Calculated properties

clean Ge(111) 2×2 surface with Ge adatoms, reaction SiCl4(g) → SiCl3* + Cl* (dissociative adsorption; SiCl3 goes to the Ge rest atom and Cl to the Ge adatom) at an adatom and the nearest rest atom (bare Ge and bare Ge), 1.66 nm² surface cell
functional: r²SCAN+rVV10
change in activation energy on including ZPE, with the adsorbed state as the initial state: -0.01 eV
ZPE(TS) − ZPE(separated reactants): 0.00 eV
ZPE contribution to the adsorption energy of the precursor state before reaction: 0.01 eV
zero-point vibrational energy (ZPVE) correction to the reaction energy of the product relative to the separated reactants: 0.02 eV

Si(110), with one H on each top Si atom, etch step (*Si)(*SiH)2Si(CH3) + HF(g) → (*Si)(*SiH)SiF(CH3) + *SiH2 (HF breaking the Si-Si chain bond), 1.25 nm² cell
functional: r²SCAN+rVV10
ΔE_ZPE, adsorbed reactant to TS: -0.10 eV
ΔZPE (separated reactants → TS): -0.05 eV
zero-point contribution to the adsorption energy of the reactant: 0.05 eV
change in zero-point energy from the separated reactants to the product: 0.06 eV

MgCl2(10-14) slab, ligand transfer Cl* + Si(CH3)3(NMe2) → NMe2* + SiCl(CH3)3, which hands NMe2 to a top Mg atom (originally bonded to 5 Cl), 1.56 nm² surface cell
functional: r²SCAN+rVV10
ZPE(TS) − ZPE(adsorbed state): -0.02 eV
ΔZPE of the transition state relative to the separated reactants: -0.02 eV
zero-point energy contribution to the adsorption energy prior to reaction: 0 eV
ΔE_ZPE for the reaction, from isolated reactants to isolated products: -0.01 eV

otherwise H-covered (11-20) surface of 4H-SiC, reaction H(g) + F* → HF(g) (abstraction by a radical) at a surface Si atom, H bonded to a neighbouring C, A = 1.07 nm² per cell
functional: r²SCAN+rVV10
change in activation energy on including ZPE, with the adsorbed state as the initial state: 0.00 eV
ZPE(TS) − ZPE(separated reactants): 0.02 eV
ZPE contribution to the adsorption energy of the precursor state before reaction: 0.02 eV
change in zero-point energy from the separated reactants to the separated products: 0.16 eV

bare Rh(111), reaction NH2* → NH* + H* (ligand's decomposition on a metal; following NH3 → NH2* + H), 0.99 nm² cell
functional: r²SCAN+rVV10
remark: r2SCAN+rVV10's magnetism here may be an artefact
change in activation barrier due to zero-point energy: -0.18 eV
zero-point vibrational energy (ZPVE) correction to the reaction energy: -0.17 eV

F/NH-terminated a-Si3N4 (4.3 F/nm², 4.3 NH/nm²), etch step (*N)3SiF + FNO(g) → (*N)2SiF2 + *N(NO) (FNO breaking the Si-N back bond), 1.16 nm² slab cell, reaction at the Si with starting bonds of 1.58 Å to F and 1.73, 1.77 and 1.80 Å to N, of which the 1.77 Å one is cleaved
functional: r²SCAN+rVV10
remark: one patch of a glass that a learned potential made; one site of one small amorphous model; the saddle may be that of another motion; the surface is metastable, as it has a lower form
ΔE_ZPE, adsorbed reactant to TS: 0.00 eV
ΔZPE (separated reactants → TS): 0.03 eV

a-Si2N2O with coverages of 1.7 nm⁻² for NH2, 3.4 nm⁻² for OH and 3.4 nm⁻² for NH, etch step (*NH)(*O)Si(OH)2 + H2O(g) → (*O)Si(OH)3 + *NH2 (H2O breaking the Si-N back bond; once the site has reacted with 1 H2O), at the Si atom initially coordinated to three O at 1.62, 1.63 and 1.66 Å and one N at 1.71 Å, breaking the 1.71 Å bond, 1.18 nm² supercell
functional: r²SCAN+rVV10
remark: one patch of a glass that a learned potential made; one site of one small amorphous model; the surface is metastable, as it has a lower form
ΔE_ZPE, adsorbed reactant to TS: -0.08 eV
ΔZPE (separated reactants → TS): 0.01 eV
zero-point contribution to the adsorption energy of the reactant: 0.09 eV

hydroxylated monoclinic HfO2(-111) with 2.3×10¹⁴ cm⁻² terminal and 2.3×10¹⁴ cm⁻² bridging OH groups, reaction CoCp(CO)2 → Co(C5H5)(CO)* + CO (neutral ligand's displacement), 1.31 nm² surface cell
functional: r²SCAN+rVV10
remark: its electronic state is in doubt
change in activation energy on including ZPE, with the adsorbed state as the initial state: -0.10 eV
ZPE(TS) − ZPE(separated reactants): -0.05 eV